DFT results

According to DFT-PBEsol, CdGeN2 in No. 122 has an E_f of -0.1 eV atom⁻¹.
According to DFT (r2SCAN), TiZnGe in No. 194 has a magnetic moment per atom of 0.2 μ_B/atom.
At the DFT (r2SCAN) level, Fe4BP in No. 124 shows a volumetric mass density of 7.07 g cm⁻³, a formation energy ΔEcp relative to the most competing phases of 154 meV/atom, a cohesion energy of 4.84 eV atom⁻¹ and a total density of states (TDOS) at EF of 0.75 per eV per atom.
According to DFT (r2SCAN), GdIr4B4 in No. 86 has a site magnetic moment (max.) of 7.01 Bohr magnetons, a magnetization of 0.00 T, an abs((N_↑ − N_↓)/(N_↑ + N_↓)) at EF of 0.0 % and a FM stabilisation energy against the most favourable competing order of -2 meV per magnetic atom.
At the DFT (r2SCAN) level, ZrTaNi2Be2 in No. 189 shows a volumetric mass density of 8.56 g cm⁻³, a formation energy ΔEcp relative to the most competing phases of 143 meV/atom, a cohesion energy of 5.37 eV atom⁻¹ and a total density of states (TDOS) at EF of 0.71 per eV per atom.
At the hybrid DFT (HSE06) level, Na2TeO3 in No. 36 shows a calculated direct band gap of 4.79 eV.
According to DFT (r2SCAN), ScTiBN in Cmcm has a bulk modulus B0 of 212 GPa.
According to r2SCAN+U, Na2V5O10 in No. 1 has an E_f of -2.4 eV atom⁻¹.
According to DFT (LDA), LiPt2 in No. 227 has a magnetic moment per atom of 0.0 μ_B/atom.
According to DFT (r2SCAN), Be7B2Se10 in C2 has a bulk modulus B0 of 78 GPa.
Experiment gives MnSe (α, Fm-3m) a cohesive energy of 697.5 kJ/mol (298 K, mass spectrometry). Experiment gives MnSe (α, NaCl type, Fm-3m) a density of 5.47 g/cm³ (X-ray lattice constant). At the r2SCAN+rVV10 level, MnSe in No. 164 shows a volumetric mass density of 4.59 g cm⁻³, a formation energy ΔEcp relative to the most competing phases of 66 meV/atom and a cohesion energy of 3.95 eV atom⁻¹.
According to r2SCAN+U, BaSr2Mn3O9 in No. 123 has a magnetic moment per atom of 0.0 μ_B/atom.
According to r2SCAN+rVV10, NaEuO2 in R-3m (remark: the magnetic order is undecided) has a site magnetic moment (max.) of 5.98 Bohr magnetons, a magnetization of 1.22 T and a FM stabilisation energy against the most favourable competing order of 0.0 meV per magnetic atom.
According to DFT (r2SCAN), HfZrO4 in P21 has a magnetic moment per atom of 0.0 μ_B/atom.
At the PBEsol+DMFT at 600 K with J = 0.44 eV and a fixed double counting, paramagnetic level, CoPt2Se4 in No. 227 (j: 0.44, double counting: fixed, kelvin: 600) shows an energy gap from paramagnetic DMFT of 0.0 eV, a DMFT mass enhancement of 1.5, a DMFT-calculated electronic heat capacity coefficient per f.u. of 15.2 mJ/(mol K²), a largest screened local moment along one axis from paramagnetic DMFT of 0.4 Bohr magnetons and a largest single-axis instantaneous local moment from dynamical mean-field theory of 1.45 Bohr magnetons.
At the DFT (r2SCAN) level, La2RhCd in No. 225 shows a magnetic moment per atom of 0.0 μ_B/atom.
At the DFT-PBE level, xenotime YPO4 shows an E_f of -3.0 eV atom⁻¹.
At the DD-r2SCANH with spin-orbit coupling level, SrTaO2N in P4/mbm shows a smallest vertical gap relative to the band gap Eg, both from DD-r2SCANH of 0.00 eV.
At the DFT-PBE level, Co2Pt in No. 63 shows an E_f of -0.1 eV atom⁻¹.
According to DFT (r2SCAN), CaBeF4 in No. 88 has a volumetric mass density of 3.20 g cm⁻³, a formation energy ΔEcp relative to the most competing phases of 12 meV/atom and a cohesion energy of 5.46 eV atom⁻¹.
At the DFT (r2SCAN) level, KBaNbO4 in No. 2 shows an atomic volume of 19 A^3/atom.
According to DFT (r2SCAN), Li5BeZnGe2 in No. 156 has an atomic volume of 13 A^3/atom.
At the DFT (r2SCAN) level, Ba5Al5Sn in No. 187 shows a volumetric mass density of 4.36 g cm⁻³, a formation energy ΔEcp relative to the most competing phases of -15 meV/atom, a cohesion energy of 3.30 eV atom⁻¹ and a total density of states (TDOS) at EF of 0.32 per eV per atom.
At the r2SCAN+U+rVV10 level, Na6VBr8 in No. 225 (remark: the magnetic order is undecided) shows a magnetic moment per atom of 0.2 μ_B/atom.